Simulation summary

Formula & Symmetry & System & Functional & Remark & Result \\
\hline
wurtzite GaN & P63mc & Ge on Ga's site next to In on Ga's site, charge +1, atom: N with 1 Ge at 1.86 Å, 2 Ga at 1.97 to 1.98 Å and 1 In at 2.14 Å, 1.9 Å from the defect & HSE06 ΔSCF on r2SCAN geometries & such values missed their lab check & N 1s binding energy shift with respect to the pristine bulk 0.81 eV \\
amorphous In-Ga-Zn oxide (In:Ga:Zn = 1:4:1) & - & O atom (bonded to 1 In and 2 Ga; 3.20 Å from the defect) at interstitial H (charge -1; as a hydroxyl; nearest metals Ga at 2.4 Å, In at 2.4 Å, Ga at 2.5 Å, Zn at 2.6 Å and Ga at 2.7 Å) & LAK on r2SCAN geometries & such values missed their lab check; a learned potential made the glass; metals trap two of the electrons, and in HSE06 such forms are almost never as stable as charge +1 & oxygen-17 quadrupolar coupling C_Q 5.99 MHz \\
CO adsorbate on an InP(100)-(2×2) slab ending in P dimers that each hold one H atom & - & coverage 0.72 per nm², reacted: its C on 2 P, inserted into a surface bond, and in the surface 1 P-P bond opened & ωB97M-V//r2SCAN+rVV10 & not checked against measurements; other products may be lower & reactive adsorption energy relative to the gas-phase molecule (negative = exothermic) 0.05 eV \\
a-SiO2 with 2.1 OSi(CH3)3 and 2.1 OH per nm² & - & one impact of a neutral 25 eV Ar atom, normal incidence, aimed 0.1 Å from the highest Si atom, on a line passing 1.55 Å from H 1.8 Å above the top and 1.67 Å from H 1.9 Å above the top, slab at 0 K, at the moment of greatest force on the projectile & PBEsol on r2SCAN geometries & not checked against measurements; one trajectory, not a mean; a learned potential made the glass & potential energy with respect to the substrate at rest and the projectile at infinite separation 12.83 eV \\
a-InGaZnO (In:Ga:Zn = 3:1:1) & - & O atom (bonded to 2 In and 2 Zn at 2.00 to 2.12 Å), pristine structure from quench run 7 & HSE06 on r2SCAN geometries & such values missed their lab check; a learned potential made the glass & oxygen-17 quadrupolar coupling C_Q 2.18 MHz \\
amorphous In-Ga-Zn oxide (In:Ga:Zn = 3:2:1) & - & O atom (neighbours In at 2.18 Å (which has 5 O), In at 2.26 Å (6 O), In at 2.28 Å (6 O), In at 2.32 Å (5 O); 2.53 Å from the defect) at an O vacancy (charge +2; the missing O was bonded to 4 In; nearest metals In at 2.3 Å, In at 2.4 Å, In at 2.6 Å, In at 2.7 Å and Ga at 3.3 Å), 1 eV broadening, energy scale calibrated to ZnO's measured peak & r2SCAN with a full core hole & not checked against measurements; a learned potential made the glass; the structure isn't a minimum in HSE06 & X-ray absorption cross-section σ at O K-edge peak 1 of 3 0.97 Mb; absolute height of the 2nd of 3 peaks in the oxygen K-edge absorption spectrum 0.59 Mb; σ_peak (O K-edge XAS, peak 3 of 3) 0.82 Mb \\
decomposition of Co(CO)4* to Co(CO)3* + CO* on the (100) face of CoSi terminated by both cobalt and silicon and carrying 20.5 Co adatoms per square nanometer & - & lateral cell area: 1.17 nm² & optB88-vdW//rev-vdW-DF2 & the same calculation in rev-vdW-DF2 missed its lab check on clean surfaces' barriers & energy of the activated complex relative to the reactant in the gas phase -4.27 eV \\
C_i defect near the interface of nitrided SiO2 on the (11-20) face of 4H-SiC & - & interface 2, site 0.9 Å inside 4H-SiC, bonding (1C, 2Si) at +2 and 4Si at -2 & HISS & one site in one model; one charge is only metastable; the defect moves or rebonds away from this site; its depth differs with its charge; the same calculation in HSE06 missed its lab check & +2/+1 trap level above the valence band edge of 4H-SiC -0.13 eV \\
P on Ge's site with added H near the interface of GeO2 on Ge(001) & - & 3.6 Å into the Ge from interface 1 & hybrid DFT (HSE06) & one site in one model & net spin magnetic moment in charge state 0 0.00 μ_B \\
amorphous gallium-zinc oxide (1:2 Ga:Zn) & - & Zn atom (bonded to 5 O at 1.96 to 2.42 Å), pristine structure from quench run 7 & HSE06 on r2SCAN geometries & such values missed their lab check; a learned potential made the glass & nuclear quadrupole coupling constant C_Q of ⁶⁷Zn -14.6 MHz \\
4H-SiC & - & pair made of a vanadium-on-Si substitution and the C vacancy, on the hexagonal C and hexagonal Si sites, net moment 1 μB at charge 0 and 0 μB at charge -1 & DFT (r2SCAN) & the spin is unsure; such barriers missed their lab check, and real ones can be far lower & Eb,n (classical, CC diagram, q = 0 before capture) 0.33 eV; ΔEb for e⁻ capture (Marcus), initial charge state 0 0.37 eV; ΔEb for h⁺ capture (Marcus), initial charge state -1 0.32 eV \\
bare Co(0001) & - & C atom (bonded to 2 H, C and Ga; C-C 1.52 Å, C-Ga 2.00 Å) of intact adsorbed GaEt3, coverage 1.19 per nm² & RPBE ΔSCF on r2SCAN+rVV10 geometries & its lab check passed, but had no case like this; at best metastable, as a reacted form is lower & C 1s binding energy (referenced to the Fermi level, calibrated to one measured line) 283.30 eV \\
the reaction Al(CH3)3* → Al(CH3)2* + CH3* on Al-terminated γ-TiAl(110) precovered with 3.7 CH3CH(CH3)O per nm² & - & 1.37 nm² cell & harmonic transition-state theory on rev-vdW-DF2 & this method missed its lab check on clean surfaces' barriers; an adsorbed state may be short-lived; it may split as it lands; the layer rearranges into a higher form than its reference, and a lower one may exist; the search may have missed a lower arrangement of the layer; the barrier may be far too high, as the top wasn't joined to the reactant; no saddle, as the path falls straight to the products & base-10 logarithm of the forward reaction rate constant in s⁻¹ at 200 °C 4.0; base-10 logarithm of the forward reaction rate constant in s⁻¹ at 300 °C 5.0; base-10 logarithm of the forward reaction rate constant in s⁻¹ at 400 °C 5.7 \\
attack of HF2⁻(aq) that breaks the Hf–O bond of HfF3-OSi(OH)3 (a cluster representing hafnium silicate) & - & 3 additional explicit H₂O, etchant at 1 mol L⁻¹, path starting with binding of the new group at the metal center & ωB97M-V/SMD//B3LYP-D4 & this method missed its lab check; includes the metal's uptake of water; the metal may hold too few waters; forms with a further bridge, which can be much lower, were left out & relative electronic energy of TS2 (Hf-F forming and H transfer) vs. separated reactants -160.6 kJ mol⁻¹; relative electronic energy of intermediate 2 with the bond uncleaved and a new ligand other than water at the metal center (separated reactants = 0) -209.8 kJ mol⁻¹; third-step (H transfer) transition-state electronic energy relative to the reactants at infinite separation -208.5 kJ mol⁻¹ \\
bare Ru(0001) & - & O atom (bonded to C, and to Ru of the surface; one of 2 alike) of intact adsorbed Co(CO)3(NO), coverage 0.99 per nm² & RPBE ΔSCF on r2SCAN+rVV10 geometries & its lab check passed, but had no case like this; partly dissociated, with a bond stretched by over 18% & O 1s binding energy (referenced to the Fermi level, calibrated to one measured line) 531.03 eV \\
WC & P-6m2, no. 187 & Os impurity, chemical potentials bounded by the elemental phases or spontaneous vacancy formation, competing compounds not considered & DFT (r2SCAN) & not checked against measurements & Q_int (equilibrium, W-rich, from the most stable site) 11.91 eV; Q_int (equilibrium, C-rich, from the most stable site) 12.38 eV \\
diamond (C) & - & B-O pair (B_C–O_C), most stable geometry for each charge state & DD-r2SCAN & - & V_rel (q = +1, EF = VBM) 2.8 Å3; relaxation volume at charge +1, Fermi level at the bottom of the conduction band 3.7 Å3; dE_f/dε_∥ ((001) biaxial strain, tension positive, charge state +1, EF = E_VBM) -145 meV/%; strain sensitivity of the defect formation energy under [110] uniaxial tensile stress, signed minimum over orientations (q = +1, Fermi level at VBM) -81 meV/%; max ∂E_form/∂ε for [110] uniaxial stress, tension positive, maximum taken over orientations, charge state q = +1, εF = VBM -63 meV/% \\
layered hexagonal (held flat) AlN with Ca on 4.17% of the cation sites and Ge on 4.17% of the cation sites & - & stress-free, one quasi-random Al44Ca2Ge2N48 cell & r2SCAN+rVV10 & not checked against measurements & a-axis lattice parameter 3.318 angstrom; lattice constant c 4.186 angstrom \\
HF(ads) → F(ads) + H(ads) on Mo3Si(110) (Si termination) with 8.9 F nm⁻² preadsorbed & - & lateral cell area: 1.35 nm² & optB88-vdW//rev-vdW-DF2 & not checked against measurements; the surface itself rearranges & reaction energy for separately adsorbed reactants and products -0.42 eV \\
amorphous indium-gallium oxide (2:1 In:Ga) & - & O atom (bonded to 3 In; 3.45 Å from the defect) at an O vacancy (charge 0; the missing O was bonded to 4 In; nearest metals In at 1.8 Å, In at 1.9 Å, In at 2.4 Å, In at 2.5 Å and Ga at 3.5 Å) & LAK on r2SCAN geometries & such values missed their lab check; a learned potential made the glass & oxygen-17 quadrupolar coupling C_Q 3.09 MHz \\
amorphous Si3N4 with 4.3 NH2 and 4.3 NH per nm² & - & band of the rock of NH2 bonded to Si (mixed with the Si-N stretch of NH2 bonded to Si; the lower in wavenumber of 2 such; 3 modes per cell) at the reacting site before the step N-H* + SiMe3(NMe2) → N-SiMe3* + HNMe2, 1.2 nm² cell & rev-vdW-DF2 & such values missed their lab check in r2SCAN+rVV10; one small patch, and a learned potential made the glass & intensity-weighted average harmonic wavenumber 845 1/cm \\
N substituting for O near the a-Al2O3/a-In3GaZn2O8 interface & - & 3-coordinated site (all Al) in amorphous Al2O3, 0.2 Å away from interface 1 & HISS & one site in one model; not converged with the cell's size; the same calculation in HSE06 missed its lab check & (+2/+1) charge transition level above the VBM of amorphous In3GaZn2O8 2.01 eV \\
clean Rh(111) & - & C atom (bonded to 3 H and S) of intact adsorbed MeSH, surface coverage 1.01 nm⁻² & RPBE ΔSCF on r2SCAN+rVV10 geometries & its lab check passed, but had no case like this; at best metastable, as a reacted form is lower & C 1s binding energy (referenced to the Fermi level, calibrated to one measured line) 284.95 eV \\
c-In2O3 & - & O-O pair (O_i–O_i), charge -2, C1 symmetry, local vibrational mode: the highest of 5, mainly a stretch of O-O & DFT (r2SCAN) & - & mode kinetic energy fraction on the defect O closest to O 0.50; fraction of the mode's kinetic energy on one O atom 1.50 Å from the defect O atom 0.50; angle of the motion from a ⟨110⟩ direction (for the defect's O nearest to O) 17 degrees \\